compound & space group & case & functional & remark & result \\
\hline
Y3PdAg2In3 & P-62m & (11-21) surface & RPBE & on the YAg side of (11−21), nearest to Y & RPBE activation energy for N2* dissociation 0.81 eV; RPBE transition-state energy for N2 dissociation 0.46 eV; RPBE energy of N2 fragments coadsorbed on neighboring sites -1.05 eV \\
SmRu2CP (112) & Cmcm, no. 63 & - & RPBE & - & RPBE activation energy for N2* dissociation 2.48 eV; DFT-RPBE N2 dissociation barrier starting from the gas-phase molecule 2.16 eV; RPBE transition-state energy for N2 dissociation 2.16 eV; RPBE E_ads(N2, molecular) -0.32 eV \\
W2MoC3 (11-20) & R32, no. 155 & - & RPBE & on the W2Mo side of (11−20), nearest to W & RPBE activation energy for N2* dissociation 1.25 eV; DFT-RPBE N2 dissociation barrier starting from the gas-phase molecule 0.13 eV; RPBE transition-state energy for N2 dissociation 0.11 eV \\
Y2Co3Ru2B4 & Fmmm & (010) surface & RPBE & - & RPBE activation energy for N2* dissociation 1.62 eV; RPBE E_ads(N2, molecular) -1.64 eV; RPBE energy of N2 fragments coadsorbed on neighboring sites -1.05 eV \\
NdPtSi & I41md & (112) surface & RPBE & - & RPBE activation energy for N2* dissociation 1.80 eV; DFT-RPBE N2 dissociation barrier starting from the gas-phase molecule 1.68 eV; RPBE energy of N2 fragments coadsorbed on neighboring sites 0.72 eV; RPBE transition-state energy for N2 dissociation 1.68 eV; RPBE E_ads(N2, molecular) -0.13 eV \\
PrOs2B2 (111) & Fddd, no. 70 & - & RPBE & - & RPBE activation energy for N2* dissociation 1.43 eV; DFT-RPBE N2 dissociation barrier starting from the gas-phase molecule 0.38 eV; RPBE energy of N2 fragments coadsorbed on neighboring sites -0.89 eV; RPBE transition-state energy for N2 dissociation 0.38 eV; RPBE E_ads(N2, molecular) -1.05 eV \\
ZrTc2Sb (110) & Fm-3m, no. 225 & - & RPBE & on (110), nearest to Tc & RPBE activation energy for N2* dissociation 1.35 eV \\
DyNi2Ge2 & I4/mmm & (103) surface & RPBE & on (103), nearest to Ge and Ni & RPBE activation energy for N2* dissociation 2.55 eV; DFT-RPBE N2 dissociation barrier starting from the gas-phase molecule 2.36 eV; RPBE transition-state energy for N2 dissociation 2.36 eV \\
HoNiC2 & Amm2 & (111) surface & RPBE & - & RPBE activation energy for N2* dissociation 2.46 eV; DFT-RPBE N2 dissociation barrier starting from the gas-phase molecule 2.02 eV; RPBE energy of N2 fragments coadsorbed on neighboring sites 0.32 eV; RPBE transition-state energy for N2 dissociation 2.02 eV; RPBE E_ads(N2, molecular) -0.43 eV \\
TcAuAl2 & P4/mmm & (111) surface & RPBE & on (111), nearest to Al and Tc & RPBE activation energy for N2* dissociation 2.66 eV; DFT-RPBE N2 dissociation barrier starting from the gas-phase molecule 1.95 eV; RPBE transition-state energy for N2 dissociation 1.95 eV \\
TbPtSn (101) & Pnma, no. 62 & - & RPBE & - & RPBE activation energy for N2* dissociation 2.22 eV; DFT-RPBE N2 dissociation barrier starting from the gas-phase molecule 1.95 eV; RPBE energy of N2 fragments coadsorbed on neighboring sites 0.71 eV; RPBE transition-state energy for N2 dissociation 1.95 eV; RPBE E_ads(N2, molecular) -0.27 eV \\